Computed values

Within PBEsol, SnC3O8 (space group C2) (remark: doubtful) is found to have an orientationally averaged effective hole mass (harmonic average) of 3.522 m_0.
Within PBE+D3, Zn₂Ge₂AsP₃ (space group C2, #5) (at a pressure of 6 GPa) is found to have an orientationally averaged effective hole mass (harmonic average) of 0.198 m_0.
GaI₃O₉ (space group P6₃, #173) was studied in PBE (remark: doubtful), where its orientationally averaged effective hole mass (harmonic average) equals 6.748 m_0.
Within LDA, nickel phosphorus trisulfide (NiPS₃) (space group C2/m, #12) ((001) plane strained biaxially by -1%) (remark: doubtful: the gap is so narrow that the bands may be inverted) is found to have an orientationally averaged effective hole mass (harmonic average) of 0.666 m_0.
Within r2SCAN, MgZn₃O₄ (space group Cc, #9) (under biaxial strain of -3% in the (001) plane, other dimensions fixed) is found to have an orientationally averaged effective hole mass (harmonic average) of 0.842 m_0, a strain-induced change in total energy of 22.30 meV atom⁻¹ and a mean in-plane stress σ∥ (positive = tensile) of -10.43 GPa.
Within PBE, HfZrTi2O8 (space group C222) (+1% biaxial strain in the (100) plane) (remark: doubtful) is found to have an orientationally averaged effective hole mass (harmonic average) of 2.967 m_0.
SrCaS₂ (space group P4/mmm, #123) was studied in PBEsol+D3, where its orientationally averaged effective hole mass (harmonic average) equals 0.460 m_0, its GH equals 38.50 GPa, its E_VRH equals 94.66 GPa, its elastic stiffness coefficient c11 equals 106.8 GPa and its elastic stiffness coefficient c12 equals 50.03 GPa.
alpha-quartz beryllium fluoride (+1.5% [11-20]/[0001] shear strain) was studied in PBE (remark: doubtful), where its orientationally averaged effective hole mass (harmonic average) equals 6.771 m_0.
Within LDA, Sc2InGaSe6 (space group R3) is found to have an orientationally averaged effective hole mass (harmonic average) of 0.799 m_0.
Within PBE, Cs₃KRb₂Cl₃Br₃ (space group Cmm2, #35) ((010) plane strained biaxially by +3.6%) (remark: doubtful) is found to have an orientationally averaged effective hole mass (harmonic average) of 1.731 m_0.
ScGa₂BP₄ (space group Pm, #6) was studied in PBE, where its orientationally averaged effective hole mass (harmonic average) equals 0.700 m_0.
NaLaGe₂O₆ (space group I-42m, #121) (in the NaLaSn₂O₆ lattice) was studied in r2SCAN (remark: doubtful), where its orientationally averaged effective hole mass (harmonic average) equals 1.474 m_0.
Within PBEsol, Li2ScYS4 (space group C2/m) is found to have an orientationally averaged effective hole mass (harmonic average) of 0.779 m_0.
A free-standing 2D crystal of Al₄TeSe₂S (+4% in-plane uniaxial strain perpendicular to the shortest lattice vector) was studied in PBEsol, where its orientationally averaged effective hole mass (harmonic average) equals 0.231 m_0, its strain-induced change in total energy equals 9.501 meV atom⁻¹ and its σ2D (uniaxial, tensile positive) equals 2.504 N/m.
CsTlHBr (space group P4mm, #99) was studied in PBE+rVV10L, where its orientationally averaged effective hole mass (harmonic average) equals 0.754 m_0.
GaSc3O6 (space group R3) (-1% biaxial strain in the (0001) plane) was studied in r2SCAN (remark: doubtful), where its orientationally averaged effective hole mass (harmonic average) equals 2.971 m_0.
HfSSe (space group P3m1, #156) ((0001) plane strained biaxially by +1.5%) was studied in PBE+D3(BJ), where its orientationally averaged effective hole mass (harmonic average) equals 0.270 m_0, its strain-induced change in total energy equals 4.705 meV atom⁻¹ and its mean in-plane stress σ∥ (positive = tensile) equals 2.218 GPa.
scheelite-type NaO4I (space group I41/a) (+3% biaxial strain in the (001) plane, other dimensions held) was studied in GLLB-SC (remark: doubtful), where its orientationally averaged effective hole mass (harmonic average) equals 4.660 m_0.
Within PBE, Zn₄SSe₂Te (space group P3m1, #156) is found to have an orientationally averaged effective hole mass (harmonic average) of 0.242 m_0, a GH of 25.70 GPa, an E_VRH of 66.56 GPa, an elastic stiffness coefficient c11 of 89.97 GPa and an elastic stiffness coefficient c12 of 39.13 GPa.
ScAlBN3 (space group P3m1) was studied in rev-vdW-DF2, where its orientationally averaged effective hole mass (harmonic average) equals 2.803 m_0.
Experiment gives unstrained TiO2 (anatase, I41/amd) a hole mass of 0.8 m_e. anatase titanium dioxide (under biaxial strain of +3% in the (100) plane, other dimensions fixed) was studied in GFN1-xTB (tight binding) (remark: doubtful), where its orientationally averaged effective hole mass (harmonic average) equals 1.210 m_0.
Within PBEsol, ilmenite-type zinc metatitanate is found to have an orientationally averaged effective hole mass (harmonic average) of 1.406 m_0.
lithium orthoantimonate (Li₃SbO₄) (space group Pmn2₁, #31) was studied in PBEsol, where its orientationally averaged effective hole mass (harmonic average) equals 1.165 m_0.
SnSi₆C₇ (space group R3m, #160) was studied in r2SCAN, where its orientationally averaged effective hole mass (harmonic average) equals 0.603 m_0.
W2Mo2Se7Te (space group Cm) was studied in r2SCAN+rVV10, where its orientationally averaged effective hole mass (harmonic average) equals 0.979 m_0.
Within vdW-DF, SnZnO₂ (space group P4mm, #99) is found to have an orientationally averaged effective hole mass (harmonic average) of 1.602 m_0.
PbZrO2Se (space group P4/mmm) (at 5 GPa) was studied in GLLB-SC (remark: doubtful), where its orientationally averaged effective hole mass (harmonic average) equals 0.185 m_0.
Within PW91, SnGeSi₂O₈ (space group Pmmm, #47) is found to have an orientationally averaged effective hole mass (harmonic average) of 1.498 m_0.
Within r2SCAN+rVV10, smithsonite (ZnCO3) (space group R-3c) is found to have an orientationally averaged effective hole mass (harmonic average) of 1.732 m_0.
Within PBEsol, Cd₅Se₄Te (space group I-4m2, #119) is found to have an orientationally averaged effective hole mass (harmonic average) of 0.122 m_0.
WMo3S3Te5 (space group Pm) (at 4 GPa) was studied in GLLB-SC, where its orientationally averaged effective hole mass (harmonic average) equals 2.131 m_0.
Within r2SCAN+D3(BJ)-ATM, LiTaTeO6 (space group Imma) is found to have an orientationally averaged effective hole mass (harmonic average) of 1.324 m_0.